Simulation summary

1. orthorhombic ScPtGa [Pnma]: r²SCAN (remark: not checked against measurements) squared Drude plasma frequency (ħω_p)² along a 30.4 eV², squared Drude plasma frequency (ħω_p)² along b 21.2 eV², square of the intraband plasma energy along the c axis 13.6 eV²